Computed values

According to r2SCAN meta-GGA, YbPdH3 (space group No. 221) has a magnetic moment per atom of 0.0 μ_B/atom. At the r2SCANh level, Cu16Zn8Sn7GeS32 (space group No. 8) shows a formation energy of -0.6 eV atom⁻¹. According to r2SCAN with independent particles and HSE06's gap, where absorption reaches 1 per μm, Cd2ZnS3 (space group Imm2) (gap: HSE06, wavelength: 589, thickness: 500) has a photon energy at which the absorption coefficient reaches 1 μm⁻¹ of 2.43 eV. At the r2SCAN+rVV10 level, Cd3Zn2Se4S (space group Imm2) shows a formation energy of -0.8 eV atom⁻¹. According to HSE06 hybrid DFT, NiSi26C27 (space group No. 216) has a calculated E_gap of 0.0 eV. At the HSE06 with spin-orbit coupling where it matters, at 300 K level, In3AsTe3 (space group Cm) (carriers: both) shows a HSE06 electron DOS mass of 0.09 m_e and a HSE06 hole DOS mass of 0.48 m_e. According to r2SCAN meta-GGA, CaLu2O4 (space group No. 62) (remark: without LO-TO splitting) has a highest phonon wavenumber at q = 0 (without LO–TO splitting) of 657 cm^-1. At the r2SCAN+rVV10 level, the (20-1) surface of Sc5S2 (space group No. 15) shows a surface energy per unit area of 1.4 J/m2. According to HSE06 hybrid DFT, Y16NiRu15O48 (space group No. 2) has a calculated E_gap of 0.3 eV. According to r2SCAN meta-GGA, the (100) surface of γ-Nb4N3 (remark: on (100), next to Nb) has a r2SCAN H2* dissociation barrier of 0.28 eV, an E_ads(dissociated H2, adjacent fragments, r2SCAN) of -0.86 eV and an E_TS(H2 dissociation, r²SCAN) of -0.09 eV. According to r2SCAN+rVV10, K3SnTe3 (space group No. 14) has a Wulff shape elongation of 1.1, a flatness of the equilibrium crystal shape of 1.02, an area fraction of the dominant facet family in the Wulff shape of 32 %, an average surface energy γ_avg of the Wulff particle of 0.28 J/m2, a formation energy of a 5-nanometer particle of -0.897 eV atom⁻¹ and an equilibrium crystal shape (ECS) sphericity Ψ of 0.914. According to r2SCAN meta-GGA, La4Bi2Te (space group No. 122) has a calculated density of 7.76 g/cm³, an E_compound − E_competing phases of 57 meV per atom, a cohesive energy of 4.47 eV atom⁻¹ and a N(E_F) of 1.01 per eV per atom. According to r2SCAN meta-GGA, NbAu3 (space group Pmmn) has a modulus of rigidity of 60 GPa and a modulus of elasticity in tension of 162 GPa. At the r2SCAN meta-GGA level, the (01-11) surface of Hf2(CN2)N2 (space group No. 164) shows an ionization potential of 5.7 eV. At the r2SCAN+rVV10 level, alpha-PdBi2 (space group C2/m) shows a bulk modulus B of 66 GPa. At the r2SCAN meta-GGA level, the (001) surface of ordered Hf0.8Zr0.2C (space group No. 87) shows a workfunction of 4.1 eV.